First-principles data

According to PW6B95-D3(BJ)//ωB97X-D3(BJ), the vapor-phase ligand metathesis of MoHF$_{5}$ with AlH$_{3}$ giving MoH$_{2}$F$_{4}$ and AlH$_{2}$F (remark: not checked against measurements; a species has a lower, rearranged form) has a ΔH of reaction at 298 K of -134.5 kJ/mol.
At the LDA level, NbOI$_{2}$-type NbOClI monolayer, Cl/I bridge-ordered, metals dimerized across Cl (in a form with no polar shift, on the polar form's lattice) (remark: not checked against measurements; it has no polar well) shows an E$_{tot}$ − E$_{tot}$(polar) of 0.0 meV per 8-atom cell.
According to RPBE, CrSi2 in P6222 (C40 structure) has a length of lattice vector a of 4.428 angstrom and a unit-cell parameter c of 6.392 angstrom. Experiment gives it a = 4.422, c = 6.351 Å (hexagonal).
At the r²SCAN-D4//ωB97X-D3(BJ) level, the vapor-phase ligand metathesis of GeH$_{3}$Cl with SiH$_{4}$ giving GeH$_{4}$ and SiH$_{3}$Cl (remark: not checked against measurements) shows an enthalpy of activation at 298 K (singlet pathway, from separated reactants) of 171.7 kJ/mol.